First-principles data

## H/Si(110) (H-capped everywhere but the reacting site), band of the Si-H stretch of SiH bonded to three Si (one mode per cell) at the reacting site before the step SiH3CH3(g) → SiH2CH3* + H* (at two bonded surface atoms (bare Si and bare Si)), 1.3 nm² cell
rev-vdW-DF2 results
harmonic vibrational frequency: 2082 cm^-1

## hydroxylated (-111) surface of monoclinic HfO2 with 2.3 terminal OH/nm² and 2.3 bridging OH/nm², band of the antisymmetric W-F stretch of F bonded to W (one mode per cell) at the reacting site after the step O-H* + WF6 → O-WF5* + HF, 1.3 nm² cell
rev-vdW-DF2 results
remark: such values missed their lab check in r2SCAN+rVV10; the product may have lower forms
harmonic vibrational frequency: 629 cm^-1

## (101) surface of α-cristobalite SiO2 with 4.9 NH2 groups per nm², band of the umbrella of CH3 bonded to Si (3 modes per cell) at the reacting site after the step N-H* + SiMe3(NMe2) → N-SiMe3* + HNMe2, 1.6 nm² cell
rev-vdW-DF2 results
remark: such values missed their lab check in r2SCAN+rVV10; one of several forms of this termination; the product may have lower forms
intensity-weighted band centre (harmonic): 1227 cm^-1

## β-Si3N4(0001) with 6.0 NH2/nm² and 6.0 NH/nm², band of the antisymmetric C-H stretch of CH3 bonded to Si (2 modes per cell) at the reacting site after the step N-H* + SiMe2(NMe2)2 → N-SiMe(NMe2)2* + CH4, 1.5 nm² cell
PBEsol results
remark: such values missed their lab check in r2SCAN+rVV10; the product may have lower forms
intensity-weighted band centre (harmonic): 3024 cm^-1

## 4H-silicon carbide (space group No. 186), vanadium dopant on a Si site next to a Si-on-C antisite, 4H polytype, charge +2, Cs symmetry, local vibrational mode: the 2nd highest of 5, mostly of atoms other than the defect's Si, in a phonon gap
r²SCAN results
remark: its lab check passed, but had no case like this
harmonic frequency: 705 cm^-1
harmonic LVM frequency ω with ³⁰Si instead of ²⁸Si as the defect Si atom: 704 cm^-1

## diamond-cubic germanium (space group No. 227), Sb_Ge-S_Ge pair, at the measured lattice, charge +1, C3v symmetry, local vibrational mode: the only one, 2-fold degenerate
PBEsol results
harmonic vibrational frequency (64-site supercell, single k-point): 296 cm^-1

## cubic Y2O3 (space group Ia-3), Si on Y's site next to a vacancy of Y, charge -2, C1 symmetry, local vibrational mode: the 2nd highest of 4, mainly a stretch of O-Si
RPBE at r2SCAN's lattice results
remark: its lab check passed, but had no case like this
harmonic frequency: 752 cm^-1